Calculated properties

Formula & Space group & Functional & Result \\
\hline
VTiK$_6$O$_7$ & Pc & PBE+U & cell volume per atom 19.7 Å3/atom \\
Co$_9$WTaTi & P3m1 & EAM (force field) & elastic stiffness c44 49.48 GPa; polycrystalline Poisson's ratio ν (Hill average) 0.366; longitudinal wave speed c$_L$ in a polycrystal 5.000 km/s; shear sound speed (polycrystalline) 2.296 km/s; θ$_D$ from elastic constants 332.6 K \\